Q: What does rev-vdW-DF2 give for the band of the Si-O stretch of O bonded to Ga and Si (one mode per cell) at the reacting site after the step O-SiH2(NEt2)* + H2O → O-SiH2(OH)* + HNEt2 (earlier: SiH2(NEt2)2 binds at O-H and loses NEt2 as HNEt2) on amorphous InGaZnO4 with 6.9 OH per nm² (1.2 nm² cell) (remark: one small patch, and a learned potential made the glass; the product may have lower forms)?
A: The average length of the stretching bonds is 1.637 Å.

Task: estimate the B3LYP-D4/C-PCM with no outer waters result for the monocation [Rh(SO₄)(H₂O)₅]⁺ in water solution (octahedral, singlet, ligand bound by 1 sulfuryl O; ligand, in any protonation state: sulfate).
Answer: harmonic frequency of the highest-energy normal mode 3773 cm-1

Task: estimate the r²SCAN result for an additional Ar atom in a-Ta₂N (in one cell, at the highest saddle of the easiest endless path, with nearby atoms Ta 2.38, Ta 2.41, Ta 2.42, N 2.52, Ta 2.56, N 2.58, N 2.73 Å away, without zero-point energy) (remark: not checked against measurements; the chain of hops may not join up in DFT; for H in metallic glasses such barriers are mostly above the measured ones; a learned potential made the glass).
Answer: permeation activation energy per atom relative to Ar gas 9.35 eV

Task: estimate the HSE result for O on P's site next to Si on In's site in zinc-blende InP (space group F-43m) (charge +1, spin 1/2, about Cs symmetry, nucleus: P with 4 In at 2.54 to 2.57 Å, 2.54 Å from the atom with the most spin, mean of 2 alike) (remark: this charge is never the stable one).
Answer: atomic spin population (Voronoi partitioning) 0.051 electrons, Ns↑ − Ns↓ in the atom's PAW sphere 0.004 electrons, Np↑ − Np↓ in the atom's PAW sphere 0.023 electrons and integrated d spin density inside the atomic PAW sphere 0.001 electrons

Q: What does harmonic transition-state theory on rev-vdW-DF2 give for the reaction Al(CH3)2Cl* → Al(CH3)2* + Cl* on Al-terminated θ-CuAl2(001) precovered with 2.2 hfac per nm² (1.83 nm² cell, hfac: hexafluoroacetylacetonate) (remark: this method missed its lab check on clean surfaces' barriers; the layer has a lower arrangement that the search missed; the surface itself rearranges; counts from the reactant's rearranged layer; the top may be too high, as its layer is in a higher form than the reactant's; the search may have missed a lower arrangement of the layer; any barrier to entering the layer is left out; may be too fast, as any rise to the separated fragments isn't counted)?
A: The log10(sr) at 300 °C, with sr the reactive sticking coefficient without blocking by the layer is -3.3.

Q: What does HSE06 ΔSCF on r2SCAN+rVV10 geometries give for a C atom (in C5H14OSbSeSi; bonded to 3 H and C) of the adsorbed product of the step O-Sb(OEt)2* + Se(SiMe3)2 → O-Sb(OEt)(Se(SiMe3))* + SiMe3(OEt) (earlier: Sb(OEt)3 binds at O-H and loses OEt as EtOH) on OH-terminated α-cristobalite SiO₂(101) bearing 4.9 single Si–OH groups per square nanometer (coverage 0.61 per nm²) (remark: not checked against measurements; the product may have lower forms; less sure, as electrons probably drifted into a level that the hole pulls down)?
A: The core-level C 1s binding-energy shift (relative to C bonded to 3 H and C in gaseous Sb(OEt)3) is -0.17 eV.

Q: What does r2SCAN + transition-state theory with r2SCAN vibrations give for the Si monovacancy on the mixed Mo–Si termination of C11b MoSi₂(110) (ideal cut) (remark: this method missed its lab check on pure metals' adatoms; this ideal face wouldn't be stable in equilibrium)?
A: The log10 of the defect diffusivity perpendicular to [1̄10] in cm²/s at 300 °C is -8.4.

Q: What does HSE06//r2SCAN+rVV10 give for the removal of one surface atom as SiF2(g) on Si(111), with one F on each top Si atom, after adsorbing 6.9 F per nm² (1.15 nm² cell) (remark: not checked against measurements; a rebuilt layer, which a real surface needn't reach; an upper bound)?
A: The minimum removal energy over the sites sampled, any ligands coming from the surface is 1.67 eV.

Q: What does r2SCAN+rVV10 on rescaled PBEsol geometries give for a foreign Sn atom on the (111) crystal face of cubic rhodium (space group Fm3̄m) (unreconstructed, with the B step (close-packed, with a triangular microfacet), on the vicinal (332) surface with terraces 12.3 Å wide, one Sn per 8.0 Å of step, relative to Sn in place of a top-layer Rh atom in the terrace's middle) (remark: not checked against measurements; run without spin, though the metal is nearly magnetic)?
A: The site energy for substitution of a step-edge Rh atom is -0.39 eV, the site energy for substitution of a top-layer Rh atom at the foot of the step is 0.88 eV, the site energy E_site as an adatom attached to the step edge (bulk reference for the extra host Rh atom) is -0.13 eV and the site energy of the solute adsorbed on the terrace, with a bulk reservoir for the extra rhodium atom is 0.64 eV.

Task: estimate the r²SCAN result for one C atom captured by the V monovacancy in hexagonal vanadium disilicide (space group P6₂22) (C next to 4 Si and 1 V).
Answer: C vibrational energy ħω (lowest of three modes, frozen host lattice) 59 meV, energy quantum of the second-highest of the three localised carbon vibrations with the host held fixed 74 meV and highest C vibrational frequency ħω in the rigid-lattice approximation 81 meV

Task: estimate the DD-PBE0 on HSE06 geometries result for La on Hf's site next to interstitial H in HfZrO4 (space group Pc) (polar orthorhombic phase, Hf and Zr in alternate (001) planes, charge +1, spin 1/2, about C1 symmetry, nucleus: Zr with 7 O at 2.02 to 2.30 Å, 4.01 Å from the atom with the most spin) (remark: a lower, rearranged state exists).
Answer: e²qQ/h (⁹¹Zr) 25.6 MHz and atomic spin population (Voronoi partitioning) 0.008 electrons

Task: estimate the DD-PBE0 on HSE06 geometries result for the Liᵢ–Be_Ga complex in β-gallium oxide (space group C2/m) (charge +1, spin 1/2, on the Ga site with 4 O at a mean 1.84 Å, about Cs symmetry, nucleus: Ga with 4 O at 1.82 to 1.89 Å, 4.25 Å from the atom with the most spin, mean of 2 alike) (remark: the isotropic part lacks core polarization).
Answer: Fermi contact term for ⁶⁹Ga -5.54 MHz and ⁶⁹Ga anisotropic hyperfine parameter b (A∥ = a + 2b) 1.01 MHz